Compound & Space group & System & Method & Remark & Result & expt. \\
\hline
wurtzite GaP (10-10) & P6_3mc & 10.1 Å film & PBE & - & surface energy 0.64 J/m² & GaP (F-43m): surface energy 2.6 J/m² (single crystal, (100) face, indentation bend fracture) \\
tetragonal YSc2InN4 (100) & I-4m2 & 6.9 Å film & revTPSS & doubtful: it includes the strain energy of another functional's geometry & surface energy 1.07 J/m² & - \\
TiNiSi2 & - & slab model of the (100) surface, about 8 Å thick (on the ordered crystal's own axes), with Nb for the outermost Ti & LDA & - & density of states within about 0.2 eV of the Fermi level 0.521 states/eV per atom & - \\
triclinic HfZr2TiO8 & P-1 & - & PBEsol & - & density 6.173 g/cm³; mean distance to the nearest neighbour 2.011 Å; lattice constant a 4.792 Å; lattice constant b 5.715 Å; lattice constant c 5.717 Å; mean distance from Ti to its 6 nearest neighbours 1.981 Å & - \\
rhombohedral Cd2SSe (11-20) & R3m & 6.3 Å film & PBE & - & ionization potential 5.74 eV & - \\
monoclinic InAlPAs & Pm & - & PBE & - & calculated band gap 0.98 eV & - \\
orthorhombic Si3CSn2 & Imm2 & - & r2SCAN & doubtful: it includes the strain energy of another functional's geometry & energy of formation 0.47 eV per atom & - \\
NiRuAl2 & P4/mmm & - & r2SCAN & doubtful: the cell and its end members may not have kept one structure & energy of mixing from RuAl and NiAl in the Pm-3m structure -85.14 meV/atom & - \\